{"compound": "trigonal Sr2CN2F2", "space_group": "P-3m1", "method": "r2SCAN meta-GGA", "cell volume per atom [Å3/atom]": 16.8}
{"compound": "cubic K3TlBr4", "space_group": "Pm-3m", "method": "DFT (PBEsol)", "directionally averaged hole effective mass (harmonic mean) [m_0]": 0.348, "G_Hill [GPa]": 7.93, "modulus of elasticity (Hill average) [GPa]": 20.58, "maximum phonon frequency at Γ (simulation cell) [cm-1]": 121.1, "mixing enthalpy with respect to Fm-3m KBr and Fm-3m TlBr [meV atom⁻¹]": -5.084, "polycrystalline Poisson's ratio ν (Hill average)": 0.298}